DFT results

bixbyite Y2O3, Si–vacancy complex (Si_Y–v_O) by r²SCAN → transition level ε(+3/+2) measured from the VBM 2.56 eV, transition level ε(+2/+1) measured from the VBM 3.23 eV, transition level ε(+1/-1) measured from the VBM 3.79 eV, transition level ε(-1/-3) measured from the VBM 4.36 eV